Simulation summary

| Compound | Symmetry | System | Functional | Result |
|---|---|---|---|---|
| stronadelphite (strontium fluorapatite) | - | (0001) surface plane, top layer a half layer of Sr, then 3 O, from the bulk band edges | r²SCAN | IP 5.71 eV |
| alpha-quartz GeO2 | P3121 | P on Ge's site next to a vacancy of O | r²SCAN | metastable transition level ε(2+/1+) measured from the VBM 0.91 eV |
| monoclinic zinc diphosphide | - | Ge_P defect, 4e site (0.08, 0.74, 0.89) | HSE06 | emission FWHM at 300 K for hole capture in charge state -1 0.24 eV |
| yttrium sulfide | Pnma, no. 62 | Hf_Y defect, 4c lattice site at (0.01, 0.25, 0.19) in reduced coordinates | r²SCAN with HSE06 band edges | transition level ε(1+/0) measured from the VBM 1.43 eV; donor ionization energy (1+/0) 0.02 eV |